Computed values

[WC+SOC] orthorhombic TiIrRhPt in Pmmm, uniaxially strained by +3% along [100]: density of states within about 0.2 eV of the Fermi level = 0.572 states/eV per atom, mean Fermi velocity = 4.654 10⁵ m/s
[DFT (LDA)] RhCo3Zn4 in P4/mmm: density of states within about 0.2 eV of the Fermi level = 1.362 states/eV per atom, spin polarisation near the Fermi level = -72.46 %, largest spin moment on one atom = 0.865 μB